Q: What does PBEsol on HSE06 geometries give for B on C's site next to Mg on Si's site in 4H-SiC in P63mc (4H polytype, charge 0, spin 1/2, on the hexagonal site of Si and the quasi-cubic site of C, about C1 symmetry) (remark: this charge is never the stable one)?
A: The integrated spin density summed over all B sites is 0.04 electrons, the integrated spin density summed over all C sites is 0.85 electrons, the integrated spin density summed over all Mg sites is 0.03 electrons and the integrated spin density summed over all Si sites is 0.08 electrons.

Q: What does r2SCAN+rVV10 give for antipolar orthorhombic (Pbca) ZrO2 with Mg on 3.12% of the cation sites and Nb on 6.25% of the cation sites (stress-free, one quasi-random Zr29Nb2MgO64 cell)?
A: The cell volume divided by the number of cation sites is 33.37 Å³.

Task: estimate the r2SCAN+rVV10//rev-vdW-DF2 result for the reaction SiBrCl* → SiCl* + Br* on Si-terminated Mo5Si3(110) (remark: not checked against measurements).
Answer: reaction energy at infinite separation of the adsorbed species -0.50 eV

Q: What does RPBE ΔSCF on r2SCAN+rVV10 geometries give for a C atom (in C4H10N; bonded to N and 3 C) of the adsorbed product of the step SiH2(NHtBu)2 → SiH2(NHtBu)* + NHtBu* on clean TiN(100) (surface coverage 0.86 nm⁻²) (remark: not checked against measurements; the program warned about the relaxation's electronic state; the product may have lower forms; the hole is probably overscreened in this small cell)?
A: The core-level C 1s binding-energy shift (relative to C bonded to N and 3 C in gaseous SiH2(NHtBu)2, after adding the adsorbate-free surface's work function) is -1.78 eV.

Q: What does DD-RSH-CAM give for Ba on Pb's site in Pb2ZrTiO6 in R3m (on the 3a site with 9 O neighbours at a mean 2.77 Å) (remark: this charge state isn't settled)?
A: The nearest-neighbour Ba–O distance, charge state +4 is 2.69 angstrom, the off-centre displacement of the Ba atom at charge +4 is 0.37 angstrom, the nearest-neighbour Ba–O distance, charge state 0 is 2.77 angstrom and the off-centre displacement of the Ba atom at charge 0 is 0.31 angstrom.

Task: estimate the r2SCAN + one-dimensional multiphonon theory with HSE06 coupling result for a chromium substitutional on lanthanum in hexagonal lanthana (net spin moment: 2 μB for charge +1, 3 μB for charge 0) (remark: from an extrapolated curve; other routes probably dominate; such values missed their lab check badly, and real capture can be far faster).
Answer: direct multiphonon electron capture cross-section at 300 K, charge state +1 1.1e-14 cm²

Task: estimate the HSE06-D3(BJ)//r2SCAN+rVV10 result for the reaction Ga(dmae)2* + F* + Hdmae(g) → Ga(dmae)3* + HF(g) (dmae = 2-dimethylaminoethoxide) at a top Ga atom (originally bonded to 5 F) on GaF$_{3}$(01$\bar{1}$2) at its fivefold site (2.01 nm² slab cell) (remark: not checked against measurements; a state may be metastable).
Answer: reaction energy of the ligand uptake step 0.07 eV

Task: estimate the rev-vdW-DF2 result for RhF$_{6}$ adsorbed on Si-terminated MnP-structured RhSi(011) (b < a < c) precovered with 12.6 H nm⁻² (slab cell with a surface area of 1.58 nm²) (remark: this method missed its lab check on clean surfaces; it may split as it lands).
Answer: adsorbate binding energy (negative = attractive) -5.31 eV and adsorption energy penalty vs. the clean surface (positive = weaker binding) 0.97 eV